Relaxed structures from a DFT study of these cases:
- C on O's site with added H near the interface of amorphous Al2O3 on amorphous InGaZn4O7
- C on O's site near the interface of amorphous Al2O3 on amorphous InGaZn4O7

They can include metastable forms and reference structures, such as a clean host or a free molecule. Learned potentials proposed many of the starting structures, and made any amorphous part.

A periodic cell (Al52CGa11HIn11O154Zn44, charge +7), relaxed in r2SCAN:
274
Lattice="11 0 0 0 11 0 0 0 25.5228" pbc="T T T"
Al 3.692 1.308 0.022
O 5.52 3.731 0.133
Zn 3.602 4.271 0.075
Zn 0.628 1.265 0.226
Zn 2.463 6.812 0.18
O 8.675 7.772 0.28
Al 10.76 4.523 0.351
Zn 5.18 8.648 0.438
Ga 6.713 0.476 0.516
Zn 10.627 7.823 0.491
O 7.101 9.713 0.627
In 7.662 5.867 0.692
O 3.267 8.735 0.784
Zn 8.679 2.286 1.365
O 3.032 5.546 1.427
O 6.084 7.231 1.512
O 3.964 1.838 1.694
O 10.467 1.513 1.844
O 7.798 3.971 1.99
O 6.935 1.344 2.118
In 5.768 3.162 2.196
O 10.873 4.426 2.15
O 0.835 7.594 2.158
In 7.758 8.482 2.247
Zn 4.467 6.559 2.336
Zn 1.357 5.71 2.488
O 8.716 6.593 2.648
Zn 2.335 8.858 2.554
Zn 10.62 10.884 2.852
Ga 3.056 0.927 3.011
O 1.664 10.656 3.041
Zn 0.363 2.742 3.17
O 4.907 4.865 3.184
O 9.492 9.347 3.221
Zn 10.446 7.639 3.516
In 8.965 4.74 3.557
O 3.8 7.931 3.623
O 6.954 9.655 3.805
Zn 6.348 0.682 3.87
O 2.172 2.362 3.865
O 4.382 10.994 3.908
O 5.508 2.533 4.31
O 1.912 5.444 4.399
Zn 5.17 9.123 4.37
In 3.472 3.866 4.467
Zn 5.824 5.721 4.621
O 10.194 3.376 4.706
Ga 8.631 10.067 4.839
O 10.306 0.2 4.891
O 0.949 8.441 4.883
Zn 2.569 7.261 4.988
Zn 1.133 10.403 5.025
O 9.88 6.449 5.124
O 7.572 4.89 5.221
O 6.49 7.339 5.383
O 7.659 0.568 5.462
Zn 4.178 0.55 5.737
In 0.341 4.856 5.7
Zn 9.434 1.667 5.933
O 4.633 4.734 5.931
Ga 8.133 6.634 5.904
In 6.406 3.246 6.119
O 2.387 0.091 6.369
O 8.873 8.896 6.361
O 5.028 9.748 6.395
In 10.798 8.05 6.55
O 1.682 3.567 6.694
O 3.245 7.552 6.79
Zn 5.25 7.866 6.798
Zn 6.534 0.027 6.978
O 5.23 1.579 6.96
Zn 1.534 1.655 6.996
O 8.255 2.663 7.207
O 0.375 6.158 7.425
Zn 3.085 9.497 7.435
O 10.74 1.337 7.648
Zn 4.378 5.302 7.732
O 8.456 6.692 7.746
O 1.044 9.062 7.919
Zn 2.002 6.998 8.148
O 5.783 3.97 8.235
O 5.492 6.781 8.353
Zn 4.42 2.432 8.484
Ga 1.706 3.913 8.502
Zn 0.183 10.679 8.521
In 8.25 8.677 8.58
Zn 9.758 2.67 8.656
O 7.059 10.454 8.741
Zn 7.178 2.736 8.839
Zn 9.903 5.696 8.797
Zn 6.999 5.722 8.912
O 2.551 2.308 8.989
O 2.856 5.252 9.014
O 0.072 4.05 9.344
O 4.147 9.399 9.375
O 8.366 4.498 9.48
O 9.523 10.066 9.577
Zn 5.443 8.002 9.845
O 5.696 1.76 9.886
O 2.17 7.588 10.041
Zn 5.394 10.783 10.069
O 8.566 2.041 10.242
O 10.18 7.04 10.225
O 7.306 7.582 10.213
O 1.205 0.024 10.305
Ga 8.152 0.191 10.313
H 3.023 7.198 10.333
In 2.626 9.567 10.873
Zn 3.147 5.075 10.966
In 2.131 1.783 11.072
Ga 8.216 3.788 11.215
O 4.366 6.704 11.246
Ga 0.7 7.162 11.159
Zn 10.674 10.125 11.166
Zn 10.956 4.401 11.291
O 3.794 0.235 11.422
Ga 5.36 2.732 11.369
O 6.815 10.558 11.414
O 3.643 3.351 11.477
O 6.429 4.22 11.537
Zn 8.665 7.148 11.537
O 0.318 2.617 11.912
O 9.255 5.169 12.002
O 1.397 5.643 12.037
O 0.758 8.782 11.968
O 9.359 0.096 12.153
C 4.245 7.299 12.423
O 3.627 8.378 12.55
Ga 9.912 1.72 12.754
Zn 7.799 9.993 12.926
O 8.417 2.841 13.048
Al 4.031 0.71 13.069
O 5.469 1.832 13.1
Zn 6.23 5.345 13.06
O 8.698 8.276 13.244
O 2.625 1.676 13.299
O 4.79 6.699 13.428
Zn 10.678 8.652 13.696
Zn 9.161 4.888 13.93
Al 1.34 5.533 13.941
Zn 4.2 3.248 13.956
Zn 1.266 2.734 14.105
O 2.761 4.491 14.176
Ga 7.06 2.336 14.258
O 0.539 7.059 14.322
O 10.686 1.57 14.387
O 10.957 4.408 14.416
O 7.594 5.996 14.381
O 1.036 9.93 14.419
O 4.105 10.614 14.417
O 6.115 3.977 14.54
O 7.253 0.14 14.576
O 6.206 8.751 14.721
Al 7.741 7.74 14.933
Al 5.715 10.36 15.124
Al 0.269 0.245 15.28
Al 2.587 10.128 15.286
Zn 4.66 7.594 15.38
Al 6.442 5.274 15.847
O 4.185 2.834 15.897
O 9.118 8.247 15.872
O 7.875 2.056 15.952
Al 8.25 0.356 16.123
O 1.551 3.122 16.134
Al 3.026 4.311 16.069
O 1.622 5.615 16.093
O 4.492 5.693 16.14
Al 0.435 6.949 16.08
O 3.224 8.773 16.233
O 1.736 0.447 16.262
Al 0.168 4.311 16.265
O 9.913 10.764 16.255
O 6.663 7.035 16.425
O 5.441 0.125 16.714
O 10.227 5.867 16.733
O 7.615 4.53 16.944
O 0.602 8.434 17.006
Al 4.934 1.868 17.139
Al 9.95 9.158 17.057
O 10.012 3.385 17.205
Al 1.929 1.885 17.336
Al 8.148 2.864 17.525
O 7.793 10.684 17.69
Al 8.937 5.381 17.788
Al 3.87 5.986 17.844
Al 2.218 8.656 17.778
O 3.223 4.384 17.944
O 3.478 1.476 18.039
O 6.295 2.51 18.151
Al 6.624 7.296 18.162
Al 6.167 10.431 18.244
O 2.731 7.142 18.479
O 9.067 1.738 18.721
O 5.328 6.263 18.709
O 1.228 2.663 18.777
O 8.06 6.58 18.779
O 9.646 9.34 18.759
O 2.349 10.074 18.768
O 5.915 8.785 18.866
Al 10.406 2.973 19.047
O 9.179 4.363 19.247
Al 9.118 0.043 19.291
Al 3.444 0.347 19.382
O 5.221 0.2 19.507
Al 2.592 3.911 19.561
Al 5.881 3.034 19.795
O 1.268 5.159 19.92
O 0.897 8.308 20.035
Al 10.149 8.274 20.079
O 4.072 2.972 20.178
O 10.771 0.201 20.268
O 6.631 4.576 20.254
Al 2.16 6.863 20.274
Al 8.329 5.474 20.358
Al 5.367 5.773 20.415
Al 1.25 10.056 20.44
O 7.843 10.796 20.519
O 3.66 5.503 20.63
O 9.688 6.706 20.621
Al 5.107 8.579 20.58
O 2.5 0.316 20.841
O 10.711 2.972 20.862
O 3.386 8.254 20.914
Al 6.253 0.324 21.111
O 6.09 2.064 21.239
O 6.018 7.179 21.227
Al 0.621 4.406 21.392
O 9.52 9.031 21.556
Al 10.856 1.399 21.671
O 5.392 9.878 21.684
Al 4.433 2.558 21.932
O 2.217 3.746 22.001
O 1.862 6.547 22.078
O 8.353 5.553 22.168
Al 8.556 10.409 22.204
Al 9.114 7.266 22.266
O 1.007 9.961 22.363
O 9.316 1.097 22.471
Al 3.325 5.271 22.523
Al 2.427 0.246 22.627
Al 3.019 8.021 22.708
O 4.087 1.045 22.754
O 4.805 4.077 22.802
O 6.937 0.252 22.943
O 1.156 1.548 22.933
O 10.821 4.769 22.947
O 4.276 6.793 23.103
O 7.725 7.895 23.122
Al 6.052 7.22 23.192
O 7.628 3.339 23.436
Al 9.016 4.54 23.41
O 10.505 7.464 23.351
Al 5.123 10.453 23.434
Al 7.992 1.615 23.533
Al 10.752 9.249 23.491
O 3.323 9.776 23.483
Al 1.688 3.198 23.748
Al 0.861 6.3 23.655
O 9.101 9.915 23.874
Al 6.112 4.181 24.04
O 2.341 5.046 24.082
O 5.814 8.837 24.15
O 1.99 7.817 24.173
O 6.535 5.858 24.325
Al 7.844 8.881 24.628
O 3.096 2.667 24.679
Al 2.209 9.504 25.036
O 5.12 0.35 25.096
O 0.462 3.098 25.106
O 9.15 4.73 25.166
O 0.402 9.484 25.171
O 8.101 1.397 25.255
O 2.26 0.264 25.496
O 0.46 6.083 25.454

A periodic cell (Al52CGa11HIn11O154Zn44, charge +7), relaxed in r2SCAN:
274
Lattice="11 0 0 0 11 0 0 0 25.5228" pbc="T T T"
Al 3.692 1.313 -0.002
O 5.513 3.756 0.137
Zn 3.585 4.291 0.052
Zn 0.626 1.275 0.217
Al 10.76 4.519 0.349
Zn 2.386 6.883 0.291
O 8.668 7.76 0.269
Ga 6.711 0.468 0.523
Zn 10.614 7.821 0.483
Zn 5.178 8.64 0.454
O 7.095 9.704 0.634
In 7.665 5.852 0.702
O 3.265 8.77 0.793
Zn 8.681 2.28 1.377
O 3.03 5.542 1.421
O 6.09 7.219 1.514
O 3.96 1.83 1.673
O 10.475 1.507 1.837
O 7.805 3.966 2.001
O 6.939 1.337 2.121
O 10.881 4.415 2.148
O 0.873 7.574 2.139
In 5.77 3.152 2.193
In 7.775 8.47 2.244
Zn 4.476 6.537 2.338
Zn 1.367 5.676 2.515
O 8.737 6.584 2.637
Zn 2.359 8.857 2.582
Zn 10.636 10.875 2.841
Ga 3.077 0.918 3.006
O 1.677 10.655 3.023
Zn 0.372 2.73 3.175
O 4.915 4.848 3.182
O 9.522 9.329 3.203
Zn 10.484 7.63 3.515
In 8.98 4.739 3.569
O 3.819 7.916 3.624
O 6.984 9.646 3.796
Zn 6.373 0.666 3.875
O 2.188 2.351 3.852
O 4.402 10.975 3.892
O 5.53 2.512 4.306
O 1.936 5.433 4.408
Zn 5.205 9.098 4.371
In 3.483 3.847 4.475
Zn 5.855 5.707 4.609
O 10.21 3.365 4.708
Ga 8.662 10.04 4.833
O 10.331 0.181 4.882
O 0.976 8.428 4.873
Zn 2.601 7.245 5.008
Zn 1.157 10.389 5.01
O 9.912 6.434 5.112
O 7.598 4.9 5.23
O 6.499 7.339 5.365
O 7.692 0.539 5.463
Zn 4.216 0.533 5.727
In 0.36 4.851 5.71
Zn 9.452 1.643 5.929
O 4.674 4.709 5.909
Ga 8.164 6.681 5.895
In 6.437 3.236 6.111
O 2.42 0.069 6.344
O 8.904 8.838 6.332
O 5.073 9.74 6.378
In 10.858 8.04 6.569
O 1.696 3.52 6.654
O 3.265 7.555 6.801
Zn 5.27 7.861 6.804
Zn 6.569 0.003 6.988
Zn 1.534 1.615 6.963
O 5.267 1.559 6.956
O 8.264 2.629 7.208
O 0.433 6.16 7.429
Zn 3.118 9.492 7.432
O 10.749 1.315 7.647
Zn 4.418 5.281 7.694
O 8.469 6.68 7.742
O 1.081 9.067 7.942
O 5.816 3.942 8.227
O 5.526 6.752 8.336
Zn 2.089 7.012 8.254
Zn 4.436 2.407 8.466
Ga 1.732 3.866 8.464
Zn 0.214 10.678 8.545
Zn 9.758 2.663 8.636
In 8.283 8.639 8.634
Zn 7.175 2.682 8.84
Zn 9.934 5.68 8.754
O 7.101 10.451 8.759
O 2.9 5.187 8.899
Zn 7.027 5.687 8.884
O 2.568 2.261 8.965
O 0.095 4.023 9.303
O 4.216 9.407 9.324
O 8.4 4.471 9.459
O 9.555 10.054 9.609
O 5.673 1.76 9.923
Zn 5.386 7.918 9.859
O 2.298 7.435 10.136
Zn 5.418 10.771 10.114
O 10.14 7.047 10.17
O 7.299 7.569 10.232
Ga 8.167 0.17 10.304
O 8.572 2.022 10.252
O 1.268 10.99 10.305
Zn 3.136 5.354 10.83
In 2.674 9.437 10.787
In 2.164 1.787 11.046
Ga 0.723 7.179 11.005
Ga 8.223 3.775 11.19
Zn 10.959 4.376 11.236
Zn 10.741 10.149 11.183
Ga 5.284 2.82 11.338
O 3.783 0.183 11.433
O 3.598 3.519 11.432
O 4.648 6.651 11.378
O 6.454 4.217 11.534
Zn 8.673 7.101 11.517
O 6.865 10.524 11.454
O 0.331 2.607 11.913
O 9.261 5.152 11.991
O 1.317 5.637 11.988
O 0.754 8.737 11.959
O 9.424 0.103 12.184
C 4.355 7.275 12.48
O 3.832 8.412 12.534
Ga 9.925 1.743 12.77
Zn 7.944 10.022 12.937
Zn 6.192 5.358 13.025
Al 4.038 0.72 13.052
O 5.471 1.851 13.094
O 8.418 2.86 13.074
O 2.677 1.754 13.28
O 8.728 8.231 13.294
O 4.71 6.653 13.576
H 5.69 8.727 13.618
Zn 10.794 8.58 13.67
Al 1.288 5.518 13.794
Zn 4.107 3.284 13.937
Zn 9.141 4.851 13.915
Zn 1.266 2.737 14.118
Ga 7.002 2.429 14.23
O 2.677 4.535 14.262
O 10.687 1.587 14.41
O 10.954 4.436 14.415
O 7.573 5.971 14.378
O 0.716 7.059 14.418
O 1.034 9.947 14.418
O 4.09 10.629 14.423
O 6.021 4.019 14.52
O 6.061 8.731 14.516
O 7.27 10.98 14.633
Al 7.758 7.691 14.884
Al 5.679 10.411 15.156
Al 0.257 0.25 15.294
Al 2.566 10.143 15.304
Zn 4.416 7.455 15.477
Al 6.343 5.28 15.841
O 7.801 2.033 15.906
O 4.14 2.816 15.892
O 8.842 8.398 15.997
Al 8.242 0.333 16.126
Al 2.963 4.268 16.149
O 1.49 3.076 16.153
O 4.408 5.612 16.217
Al 0.519 6.894 16.16
O 1.721 0.434 16.286
Al 0.143 4.322 16.267
O 6.473 7.106 16.32
O 3.173 8.774 16.255
O 9.915 10.782 16.287
O 1.59 5.535 16.396
O 10.128 5.928 16.6
O 5.4 0.106 16.745
O 7.529 4.541 16.925
O 0.55 8.425 17.027
Al 9.904 9.164 17.082
Al 4.879 1.88 17.154
O 9.908 3.476 17.186
Al 1.872 1.872 17.39
Al 8.073 2.862 17.483
Al 8.924 5.356 17.729
O 7.776 10.763 17.729
Al 2.164 8.674 17.828
Al 3.797 5.924 17.928
O 3.44 1.475 18.063
O 6.261 2.503 18.145
O 3.234 4.295 18.051
Al 6.58 7.316 18.093
Al 6.165 10.456 18.279
O 2.698 7.154 18.499
O 9.024 1.793 18.714
O 5.294 6.294 18.696
O 8.019 6.584 18.678
O 1.138 2.649 18.797
O 9.631 9.396 18.779
O 2.33 10.101 18.791
O 5.91 8.8 18.852
Al 10.353 3.014 19.062
Al 9.096 0.093 19.294
O 9.198 4.438 19.252
Al 3.439 0.366 19.415
O 5.215 0.215 19.538
Al 2.611 3.934 19.716
Al 5.882 3.024 19.803
O 1.235 5.203 19.931
O 0.882 8.347 20.039
Al 10.133 8.35 20.098
O 4.09 2.924 20.228
O 6.623 4.582 20.224
O 10.758 0.238 20.278
Al 8.299 5.53 20.321
Al 2.119 6.894 20.283
Al 5.366 5.78 20.393
Al 1.236 10.097 20.467
O 7.848 10.801 20.54
O 3.659 5.474 20.606
O 9.601 6.799 20.582
Al 5.112 8.575 20.572
O 2.499 0.331 20.869
O 10.644 3.002 20.881
O 3.394 8.245 20.909
Al 6.259 0.318 21.136
O 6.03 7.173 21.209
O 6.142 2.066 21.252
Al 0.564 4.432 21.381
O 9.571 9.082 21.611
Al 10.839 1.431 21.679
O 5.41 9.858 21.692
O 2.187 3.77 21.913
Al 4.497 2.532 21.962
O 8.365 5.561 22.143
O 1.872 6.571 22.079
Al 8.556 10.428 22.235
Al 9.113 7.275 22.267
O 1.01 9.984 22.382
O 9.313 1.11 22.497
Al 3.323 5.269 22.509
Al 2.426 0.256 22.655
Al 3.034 8.012 22.715
O 4.112 1.025 22.763
O 4.803 4.072 22.805
O 1.16 1.579 22.915
O 10.812 4.787 22.95
O 6.934 0.253 22.96
O 4.291 6.775 23.076
O 7.723 7.919 23.101
Al 6.061 7.217 23.183
O 10.514 7.461 23.343
O 7.618 3.352 23.438
Al 9.005 4.555 23.404
Al 5.126 10.433 23.444
Al 7.981 1.63 23.546
Al 10.734 9.255 23.477
O 3.332 9.759 23.475
Al 1.686 3.21 23.725
Al 0.877 6.302 23.664
O 9.091 9.925 23.905
Al 6.108 4.195 24.047
O 2.323 5.019 24.039
O 2.017 7.795 24.191
O 5.812 8.82 24.16
O 6.557 5.865 24.312
O 3.108 2.676 24.646
Al 7.833 8.878 24.633
Al 2.207 9.501 25.022
O 5.118 0.338 25.1
O 0.471 3.104 25.096
O 9.15 4.727 25.163
O 0.402 9.465 25.16
O 8.088 1.408 25.263
O 2.251 0.278 25.414
O 0.458 6.08 25.452

A periodic cell (Al52CGa11HIn11O154Zn44, charge +7), relaxed in r2SCAN:
274
Lattice="11 0 0 0 11 0 0 0 25.5228" pbc="T T T"
O 5.523 3.736 0.14
Zn 3.599 4.29 0.059
Zn 0.644 1.286 0.227
Zn 2.397 6.909 0.314
O 8.7 7.781 0.286
Al 10.786 4.525 0.353
Ga 6.725 0.479 0.522
Zn 10.641 7.825 0.493
Zn 5.199 8.655 0.453
O 7.119 9.718 0.635
In 7.698 5.869 0.706
O 3.289 8.792 0.804
Zn 8.692 2.287 1.372
O 3.043 5.548 1.417
O 6.104 7.233 1.514
O 3.966 1.838 1.673
O 10.482 1.511 1.834
O 7.816 3.973 1.988
O 6.951 1.344 2.122
O 10.894 4.42 2.149
O 0.893 7.578 2.142
In 5.782 3.159 2.196
In 7.784 8.48 2.248
Zn 4.49 6.548 2.333
Zn 1.381 5.677 2.518
O 8.745 6.587 2.635
Zn 2.374 8.868 2.59
Zn 10.636 10.879 2.839
Ga 3.08 0.921 3.002
O 1.678 10.658 3.026
Zn 0.37 2.732 3.177
O 4.915 4.854 3.173
O 9.527 9.331 3.205
Zn 10.492 7.634 3.515
In 8.975 4.74 3.567
O 3.823 7.916 3.629
O 2.187 2.354 3.842
O 6.987 9.652 3.798
Zn 6.368 0.673 3.874
O 4.401 10.979 3.893
O 5.533 2.521 4.299
O 1.933 5.438 4.41
Zn 5.211 9.097 4.381
In 3.479 3.848 4.463
Zn 5.84 5.718 4.606
O 10.195 3.363 4.7
Ga 8.66 10.048 4.834
O 10.324 0.187 4.876
O 0.964 8.425 4.879
Zn 2.596 7.25 5.009
Zn 1.144 10.387 5.012
O 9.9 6.436 5.109
O 7.585 4.904 5.218
O 6.48 7.346 5.372
O 7.688 0.55 5.459
Zn 4.194 0.521 5.732
In 0.346 4.851 5.699
Zn 9.44 1.65 5.929
O 4.662 4.717 5.896
Ga 8.146 6.676 5.888
In 6.425 3.244 6.11
O 8.892 8.842 6.33
O 2.401 0.055 6.353
O 5.066 9.745 6.38
O 1.662 3.508 6.634
In 10.837 8.027 6.57
O 3.247 7.564 6.804
Zn 5.255 7.873 6.819
O 5.243 1.571 6.943
Zn 6.558 0.025 6.979
Zn 1.522 1.601 6.991
O 8.243 2.631 7.216
O 0.403 6.143 7.431
Zn 3.092 9.492 7.451
O 10.722 1.296 7.64
Zn 4.404 5.305 7.673
O 8.437 6.674 7.732
O 1.054 9.043 7.959
O 5.793 3.959 8.212
Zn 2.057 7.018 8.248
Zn 4.41 2.437 8.446
Ga 1.697 3.876 8.437
O 5.484 6.774 8.361
Zn 0.172 10.658 8.545
Zn 9.729 2.63 8.642
In 8.242 8.645 8.605
Zn 9.892 5.659 8.745
O 7.054 10.454 8.746
O 2.528 2.248 8.905
Zn 7.146 2.707 8.851
O 2.872 5.191 8.852
Zn 6.995 5.717 8.909
O 0.066 3.996 9.302
O 4.151 9.419 9.349
O 8.354 4.475 9.475
O 9.506 10.047 9.584
O 5.615 1.793 9.922
Zn 5.372 7.958 9.885
Zn 5.345 10.811 10.079
O 10.097 7.023 10.155
O 2.271 7.394 10.151
O 7.281 7.572 10.212
Ga 8.116 0.157 10.312
O 8.538 2.018 10.259
O 1.198 10.977 10.311
Zn 3.13 5.42 10.774
In 2.608 9.422 10.818
In 2.123 1.795 10.981
Ga 0.673 7.157 10.992
Ga 8.174 3.778 11.204
Zn 10.919 4.334 11.23
Zn 10.666 10.107 11.176
Ga 5.211 2.865 11.334
O 3.515 3.551 11.328
O 3.663 0.222 11.433
O 4.652 6.72 11.415
O 6.763 10.533 11.412
O 6.405 4.244 11.539
Zn 8.641 7.106 11.517
O 0.302 2.558 11.926
O 9.242 5.134 12.008
O 1.258 5.614 11.978
O 0.688 8.708 11.952
O 9.304 0.049 12.136
C 4.299 7.312 12.521
O 3.667 8.38 12.593
Ga 9.843 1.677 12.708
Zn 7.753 9.932 12.906
Al 3.995 0.739 13.04
O 5.427 1.86 13.046
O 8.391 2.843 13.061
Zn 6.201 5.375 13.051
O 2.72 1.89 13.348
O 8.678 8.223 13.253
O 4.664 6.658 13.613
Zn 10.677 8.553 13.671
Al 1.196 5.537 13.758
Zn 9.117 4.817 13.93
Zn 1.138 2.624 14.082
Zn 4.133 3.185 14.077
H 3.499 5.515 14.08
Ga 6.99 2.321 14.209
O 2.829 4.803 14.204
O 10.604 1.483 14.359
O 10.994 4.365 14.393
O 7.558 5.961 14.4
O 0.634 7.039 14.415
O 1.009 9.881 14.38
O 4.06 10.639 14.391
O 7.209 0.125 14.54
O 6.024 3.977 14.526
O 6.166 8.752 14.695
Al 7.691 7.723 14.917
Al 5.673 10.362 15.098
Al 2.559 10.088 15.245
Al 0.224 0.171 15.256
Zn 4.66 7.617 15.5
O 7.805 2.032 15.907
Al 6.363 5.249 15.861
O 8.976 8.295 15.917
O 4.157 2.895 15.991
Al 8.215 0.329 16.087
O 1.562 3.088 16.079
O 1.711 0.402 16.2
O 4.421 5.655 16.244
Al 0.497 6.882 16.163
O 3.192 8.776 16.247
Al 0.157 4.285 16.278
Al 2.986 4.295 16.316
O 9.884 10.747 16.265
O 1.59 5.521 16.388
O 6.554 7.028 16.407
O 10.144 5.87 16.598
O 5.393 0.121 16.701
O 7.521 4.517 16.968
O 0.567 8.409 17.036
O 9.878 3.439 17.137
Al 9.904 9.134 17.064
Al 4.891 1.857 17.182
Al 1.851 1.806 17.317
Al 8.066 2.836 17.468
Al 8.937 5.32 17.728
O 7.759 10.701 17.675
Al 2.192 8.69 17.796
O 3.419 1.484 18.05
Al 3.863 5.997 17.953
Al 6.643 7.299 18.148
O 6.272 2.484 18.157
O 3.25 4.377 18.151
Al 6.14 10.435 18.229
O 2.744 7.2 18.527
O 0.973 2.451 18.635
O 8.968 1.762 18.711
O 8.09 6.571 18.722
O 5.353 6.288 18.756
O 9.624 9.364 18.764
O 2.315 10.11 18.778
O 5.929 8.789 18.86
Al 10.33 2.937 19.022
O 9.259 4.413 19.245
Al 9.092 0.064 19.277
Al 3.426 0.371 19.397
O 5.211 0.208 19.51
Al 5.959 3.02 19.815
Al 2.801 4.101 19.896
O 1.313 5.24 19.946
Al 10.139 8.327 20.09
O 0.886 8.366 20.062
O 4.178 2.955 20.25
O 6.706 4.57 20.249
O 10.737 0.216 20.28
Al 8.389 5.505 20.333
Al 2.118 6.963 20.301
Al 5.466 5.777 20.443
Al 1.228 10.114 20.457
O 7.857 10.783 20.529
O 9.7 6.753 20.613
Al 5.133 8.573 20.579
O 3.761 5.505 20.681
O 10.688 2.987 20.844
O 2.502 0.339 20.861
O 3.416 8.262 20.926
Al 6.274 0.303 21.112
O 6.072 7.194 21.248
O 6.2 2.05 21.259
Al 0.584 4.425 21.341
O 9.543 9.051 21.588
Al 10.858 1.428 21.664
O 5.42 9.865 21.688
O 2.241 3.797 21.865
Al 4.568 2.535 21.979
O 1.917 6.599 22.094
O 8.399 5.562 22.156
Al 8.579 10.429 22.22
Al 9.146 7.277 22.279
O 1.006 10.015 22.388
O 9.33 1.116 22.485
Al 3.374 5.299 22.547
Al 2.443 0.273 22.646
Al 3.067 8.028 22.734
O 4.139 1.031 22.751
O 4.848 4.079 22.823
O 1.184 1.609 22.896
O 10.857 4.768 22.933
O 6.958 0.243 22.957
O 4.324 6.795 23.118
O 7.763 7.899 23.147
Al 6.094 7.229 23.213
O 10.55 7.473 23.349
O 7.648 3.353 23.445
Al 9.044 4.547 23.406
Al 5.152 10.446 23.44
Al 8 1.626 23.539
Al 10.768 9.265 23.502
O 3.346 9.778 23.477
Al 1.699 3.223 23.717
Al 0.91 6.31 23.662
O 9.124 9.933 23.894
O 2.342 5.016 24.031
Al 6.145 4.194 24.071
O 2.043 7.811 24.206
O 5.837 8.838 24.161
O 6.577 5.865 24.34
O 3.127 2.683 24.63
Al 7.87 8.895 24.643
Al 2.232 9.52 25.031
O 5.135 0.352 25.096
O 0.495 3.111 25.098
O 9.18 4.738 25.161
O 0.428 9.477 25.181
O 8.106 1.409 25.259
O 2.268 0.295 25.415
O 0.484 6.084 25.448
Al 3.709 1.329 25.519
